| crystal | space group | case | functional | remark | result |
|---|---|---|---|---|---|
| gaseous MoCl | - | name: molybdenum monochloride | ωB97X-D3(BJ) | - | zero-point vibrational energy 0.024 eV; vibrational wavenumber in the harmonic approximation 379 cm⁻¹ |
| gas-phase dissociative ionization e⁻ + In(vinyl) → In⁺ + C2H3 + 2 e⁻ | - | - | PBE0-D3(BJ)//ωB97X-D3(BJ) | not checked against measurements | thermodynamic energy threshold E_thr at 0 K 8.31 eV |
| HfO₂(-111) (monoclinic, clean surface) | - | ordered monolayer of the carboxylic acid C5H10O2 (R-COOH → RCOO* + H*, R = butyl, H* on a surface anion) | rev-vdW-DF2 | not checked against measurements; a small difference, which magnifies errors | differential reaction energy per molecule from 2.29 to 4.58 molecules/nm² (negative = favorable) -1.7 eV |
| dissociation of adsorbed CH₃CH(CH₂)OH into adsorbed CH₃C(CH₂)OH and H on Cu(111) | - | - | optB88-vdW//rev-vdW-DF2 | not checked against measurements | ΔE_rxn (species adsorbed separately) -0.05 eV |
| dissociation of adsorbed HCN into adsorbed CH and N on Rh(111) | - | - | r²SCAN+rVV10//rev-vdW-DF2 | the same calculation in rev-vdW-DF2 missed its lab check; the slab's lower magnetic state isn't used | activation energy (E_a) relative to the adsorbed reactant state 0.87 eV; transition-state energy relative to the gas-phase reactant -0.92 eV |
| single Zr vacancy in amorphous Zr₄₁Si₁₁N₄₈ | - | mean over sites | RPBE on r²SCAN geometries | not checked against measurements; a learned potential made the glass; sites were chosen for an easy hop of the host's atom | E_form with bulk Zr as the reference 2.91 eV |
| rutile (110) TiO₂/SnO₂ SL | - | 1 and 3 cation planes in turn, stress-free, space group Pm | r²SCAN+rVV10 | not checked against measurements | O weight at the valence band maximum (VBM) 1; normalized projection of the CBM onto Sn atoms 0.47; normalized projection of the CBM onto O atoms 0.38; normalized projection of the CBM onto Ti atoms 0.16 |
| a-InZnO (In:Zn = 1:2) | - | Zn atom (bonded to 4 O; 3.80 Å from the defect) at an O vacancy holding one H (charge +1; as H on metal; the missing O was bonded to 2 In and 2 Zn; nearest metals Zn at 1.9 Å, In at 2.1 Å, In at 2.3 Å, Zn at 2.9 Å and Zn at 3.5 Å) | LAK on r²SCAN geometries | such values missed their lab check; a learned potential made the glass | C_Q(⁶⁷Zn) 19.4 MHz |
| N dangling bond (backed by two Si and one Al) near the interface of Si₃N₄ on the polar faces of Al₀.₂₅Ga₀.₇₅N | - | 1.2 Å into the amorphous Si3N4 from interface 1, the metal face, (0001), of Al0.25Ga0.75N against Si3N4, total charge 0, reaction: N-H + H′2 → N-H′ + HH′ | r2SCAN | one path at one site in one model; an end point may not be fully relaxed; more than one step, with one saddle converged; the path dips below its end; only H's modes are counted; not checked against measurements | ZPE correction to E_a,fwd with ordinary hydrogen (protium) -0.137 eV; ZPE correction to E_a,fwd with D in place of H -0.097 eV; ZPE correction to the reverse activation energy (H) -0.138 eV; change in reverse barrier height due to zero-point energy, D case -0.097 eV; zero-point vibrational energy (ZPVE) correction to the energy of reaction, with H 0.000 eV; zero-point vibrational energy (ZPVE) correction to the energy of reaction, deuterium case 0.000 eV |
| GaN (wurtzite), Ge content 18.8% of cation sites, compensating cation vacancies 6.25% of cation sites | - | stress-free, one quasi-random Ga36Ge9N48 cell | PBEsol | not checked against measurements | longitudinal acoustic velocity along c (open circuit) 7.61 km s⁻¹ |
| isolated system of one neutral magnesium atom and one neutral lanthanum atom | - | lowest electronic state found | scalar-relativistic r²SCAN | - | energy difference ΔE between the second-lowest and lowest electronic configurations found at a separation of 0.7 Å 0.08 eV; energy difference ΔE between the second-lowest and lowest electronic configurations found at a separation of 0.8 Å 0.55 eV; energy difference ΔE between the second-lowest and lowest electronic configurations found at a separation of 0.9 Å 0.67 eV; energy difference ΔE between the second-lowest and lowest electronic configurations found at a separation of 1 Å 0.55 eV; energy difference ΔE between the second-lowest and lowest electronic configurations found at a separation of 1.1 Å 0.29 eV; energy difference ΔE between the second-lowest and lowest electronic configurations found at a separation of 1.2 Å 0.06 eV |
| the aqueous conversion of [Hf(C3H6NO2)(OH)3(H2O)] (octahedral, singlet, ligand bound by 1 amine N and 1 carboxyl O) to [Hf(C3H7NO2)(OH)4(H2O)] (octahedral, singlet, ligand bound by 1 carboxyl O, protonated at amine N) | - | balanced by liquid water; ligand, in any protonation state: β-alaninate | ωB97M-V/SMD//B3LYP-D4 with 12 explicit outer waters and a learned potential's vibrations | not checked against measurements; unsure by about 10 kJ/mol | ΔG°(25 °C) 13.0 kJ mol⁻¹ |
| InGaZnO₄ quenched into the amorphous state at 270 K ps⁻¹ | - | In atom (neighbours O at 2.12, 2.14, 2.16, 2.19, 2.27 and 2.34 Å; nearest metal Zn at 2.89 Å; 4.63 Å from the defect) at an O vacancy holding one H (charge 0; as H on metal; the missing O was bonded to 1 In, 1 Ga and 1 Zn; nearest metals Zn at 1.7 Å, In at 2.1 Å, Ga at 2.5 Å, Zn at 3.2 Å and Zn at 3.5 Å) | HSE06 on r²SCAN geometries | not checked against measurements; a learned potential made the glass; this method's Ga and In couplings were 30 to 70% too small in two measured radicals; the isotropic part lacks core polarization; this form is never the stable one in HSE06 | ¹¹⁵In isotropic hyperfine coupling constant 51.2 MHz; smallest-magnitude principal value of the ¹¹⁵In hyperfine tensor 50.5 MHz; intermediate-magnitude principal value of the ¹¹⁵In hyperfine tensor 50.9 MHz; ¹¹⁵In A-tensor principal value (largest by absolute value) 52.1 MHz |
| isolated system of two neutral cesium atoms | - | lowest electronic state found, relative to the separate atoms | scalar-relativistic Hartree-Fock | not checked against measurements | interaction energy at a separation of 0.8 Å 846.8 eV; interaction energy at a separation of 0.9 Å 555.8 eV; interaction energy at a separation of 1 Å 375.6 eV; interaction energy at a separation of 1.1 Å 263.2 eV; interaction energy at a separation of 1.2 Å 189.9 eV; interaction energy at a separation of 1.3 Å 139.8 eV |
| Ru(CH2)Cp(CO)2 adsorbed on Ru(0001) | - | - | r²SCAN+rVV10//rev-vdW-DF2 | the same calculation in rev-vdW-DF2 missed its lab check; some starts fell apart, so it may be short-lived | reaction energy to form it from solid ruthenium and gaseous CH₄, H₂O and H₂ 8.39 eV |
| isolated slab with 5 metal-atom layers built from bulk ferroelectric Pca21 Hf₀.₅Zr₀.₅O₂ in the (111) orientation | - | polar axis c, Hf and Zr in alternate planes, in-plane lattice relaxed, with areas as cut, bare | r²SCAN on r²SCAN+rVV10 geometries | not checked against measurements; includes the effect of the field from its faces' net charge | slab energy in excess of the bulk crystal divided by the total area of both surfaces 1.393 J/m²; total energy relative to the bulk m-phase (P21/c) 449.3 meV per cation |
| 4H-silicon carbide | - | N–O complex (NC–OC), 4H polytype, charge 0, spin 1/2, on the hexagonal site of C and the quasi-cubic site of C, about Cs symmetry, nucleus: C with 4 Si at 1.87 Å, 1.87 Å from the atom with the most spin, mean of 2 alike | r²SCAN on HSE06 geometries | this charge is never the stable one; in a test radical the isotropic part was over 25% off the all-electron value | carbon-13 contact hyperfine coupling 17.8 MHz; ¹³C anisotropic hyperfine parameter b (A∥ = a + 2b) 3.11 MHz |
| amorphous In-Ga-Zn oxide (In:Ga:Zn = 1:2:1) | - | In atom (with a share of the trapped electrons; neighbours O at 2.07, 2.15, 2.41 and 2.58 Å; nearest metal Ga at 2.64 Å; 1.35 Å from the defect) at an O vacancy (charge 0; the missing O was bonded to 3 In and 1 Ga; nearest metals In at 1.3 Å, Ga at 2.0 Å, In at 2.4 Å, In at 2.5 Å and Zn at 3.1 Å) | r2SCAN | not checked against measurements; a learned potential made the glass; with the core hole its sign may differ | ΔE_B(In 1s, initial state) with respect to the pristine-film In average 0.61 eV; initial-state chemical shift of the In 1s XPS binding energy from the same atom's defect-free value 0.36 eV |
| amorphous indium gallium zinc oxide with an atomic ratio of In:Ga:Zn = 1:1:4 | - | O atom (neighbours Ga at 1.90 Å (which has 5 O), In at 2.10 Å (6 O), Zn at 2.11 Å (4 O), Zn at 2.20 Å (4 O); 2.79 Å from the defect) at an O vacancy (charge 0; the missing O was bonded to 1 Ga and 3 Zn; nearest metals Zn at 1.5 Å, Ga at 1.6 Å, Zn at 2.2 Å, Zn at 2.6 Å and Zn at 2.8 Å), 1 eV broadening, energy scale calibrated to ZnO's measured peak | r²SCAN with half a core hole | such values missed their lab check; a learned potential made the glass; includes a lasting rearrangement of the glass | onset energy of the oxygen K-edge NEXAFS spectrum at the 0.25 Mb level 531.88 eV; intensity-weighted mean energy of the O K-edge absorption (528–548 eV) 538.92 eV; O K-edge XAS peak position (1st of 3 peaks) 534.0 eV; O K-edge absorption peak energy (2nd of 3 peaks) 540.5 eV; O K-edge XANES peak position (peak 3 of 3) 545.3 eV |
| AgCl (100) surface | - | reaction Ag(NH3)* + Cl* → Ag vacancy + AgCl(NH3)(g) at a top Ag atom (originally bonded to 4 Cl), 1.81 nm² cell | RPBE//r²SCAN+rVV10 | not checked against measurements; the whole slab distorted, so it may not be the real surface | etch product desorption energy -0.04 eV |
| α-cristobalite SiO2(101) with 4.9 single silanols per nm² | - | reaction O-SiMe3* + ZnEt2 → O-ZnEt* + SiMe3Et (inhibitor's displacement; following O-H* + SiMe3(NMe2) → O-SiMe3* + HNMe2; the grafted Si is bonded to one O of the surface), 1.63 nm² cell | r²SCAN+rVV10 | - | transition-state Bader charge of the reacting O atom -1.63 e; transition-state Bader charge of the reacting Si atom 2.86 e; transition-state Bader charge of the reacting Zn atom 0.99 e; transition-state Bader charge of the reacting C atom -0.50 e |
| the gas-phase dissociative ionization e⁻ + MoF3Cl2 → MoF3Cl⁺ + Cl + 2 e⁻ | - | - | r²SCAN-D4//ωB97X-D3(BJ) | not checked against measurements | thermodynamic energy threshold E_thr at 0 K 11.81 eV |
| protonolysis reaction SiH₃N(CH₃)₂(g) + N₂H₄(g) → SiH₃NHNH₂(g) + HN(CH₃)₂(g) | - | - | ωB97M-V//ωB97X-D3(BJ) | - | Eckart transmission coefficient for the highest-energy transition state at 100 °C 4.2; Eckart transmission coefficient for the highest-energy transition state at 200 °C 2.3; Eckart transmission coefficient for the highest-energy transition state at 300 °C 1.7; Eckart transmission coefficient for the highest-energy transition state at 400 °C 1.5 |
| single-layer GeS with the SnS-type structure | - | at -2% strain along the zigzag axis with the other axis held, in a form with no polar shift, on the polar form's lattice | HSE06 on r²SCAN+rVV10 geometries | not checked against measurements | total energy minus that of the polar form 852.67 meV per 4-atom cell |
| the reaction SiBrCH3* → CH3* + SiBr* on Si-terminated C54-TiSi2(111) | - | - | r²SCAN+rVV10//rev-vdW-DF2 | not checked against measurements | ΔE_rxn (species adsorbed separately) 0.45 eV |
| a-GaZnO (Ga:Zn = 5:1) | - | Ga atom (neighbours O at 1.85, 1.88, 1.90 and 2.28 Å; nearest metal Ga at 2.91 Å; 4.4 Å from the defect) with the most spin in its sphere at an O vacancy holding one H (charge 0; as H on metal; the missing O was bonded to 3 Ga; nearest metals Ga at 1.8 Å, Ga at 1.9 Å, Ga at 2.3 Å, Ga at 2.9 Å and Ga at 3.3 Å) | r2SCAN | a learned potential made the glass; this form is never the stable one in HSE06 | local s spin magnetization inside the PAW sphere 0.084 electrons; on-site p spin magnetisation within the PAW radius 0.093 electrons; local d spin magnetization in the PAW sphere 0.014 electrons |
| pristine W(110) | - | reaction SiMe2Cl2 → SiC2H6* + Cl* + Cl* (SiMe2Cl2 = dichlorodimethylsilane), 1.13 nm² cell | RPBE//r²SCAN+rVV10 | r2SCAN+rVV10 missed its lab check on barriers | activation barrier from the adsorbed state 0.56 eV; transition-state energy relative to the separated reactants 0.96 eV |
| m-ZrO₂(-111) hydroxylated with 4.5 bridging OH nm⁻² | - | reaction O-H* + Hf(MeCp)2Me(OMe) → O-Hf(MeCp)2(OMe)* + CH4 (Hf(MeCp)2Me(OMe) = methoxo(methyl)bis(methylcyclopentadienyl)hafnium), 1.33 nm² cell, gas at 10 Pa | transition-state theory on r²SCAN+rVV10 | this method missed its lab check on sticking probabilities; includes a rearrangement of the surface; other bonds change too; with estimated vibrations | common logarithm of the net per-site reaction rate in s⁻¹ at 150 °C, competition from other reactions ignored 4.1; common logarithm of the net per-site reaction rate in s⁻¹ at 250 °C, competition from other reactions ignored 4.0; common logarithm of the net per-site reaction rate in s⁻¹ at 350 °C, competition from other reactions ignored 3.2; common logarithm of the net per-site reaction rate in s⁻¹ at 450 °C, competition from other reactions ignored 2.3 |
| wurtzite zinc oxide | #186 | Zn-site Si (SiZn), charge +2, no free-carrier scattering, 1e20 defects/cm³, averaged over directions | HSE06 (partly with r²SCAN force constants) + T-matrix and Boltzmann transport | the same calculation in r2SCAN missed its lab check on dopants that give free carriers | phonon thermal conductivity at room temperature with the defect's mass mismatch but unchanged force constants 50.3 W/m-K |
| amorphous In-Ga-Zn oxide (In:Ga:Zn = 1:3:2) | - | O atom (bonded to 1 In, 1 Ga and 2 Zn; 3.90 Å from the defect) at an O vacancy (charge +2; the missing O was bonded to 2 In and 1 Zn; nearest metals In at 2.2 Å, In at 2.5 Å, Zn at 2.7 Å, Ga at 3.4 Å and Ga at 3.5 Å) | r2SCAN | not checked against measurements; a learned potential made the glass; includes a lasting rearrangement of the glass; without the cell's charged background, about 0.2 eV higher per unit of positive charge; with the core hole its sign may differ | ΔE_B(O 1s, initial state) with respect to the pristine-film O average 0.10 eV; initial-state chemical shift of the O 1s XPS binding energy from the same atom's defect-free value 0.02 eV |
| single Ru atom on free-standing monolayer 1H-WS₂ with one S of the top layer substituted by O | - | where it lands from below | r²SCAN+rVV10 | this method missed its lab check | height relative to the layer mid-plane (negative below) -2.74 Å |
| Si₃₀B₈O₇₂ model of borosilicate glass with four B for every 15 Si | - | reaction Si-O + HF → Si-F + H-O of one molecule with one Si-O bond, at one 1.63 Å bond picked as typical, with the attacked Si bonded to 4 O, and the leaving O to 2 Si at an angle of 124° to the bond | r²SCAN+rVV10 | not checked against measurements; the glass is a bond-switching model | energy of the molecular precursor state relative to the gas-phase molecule plus the empty glass -0.44 eV |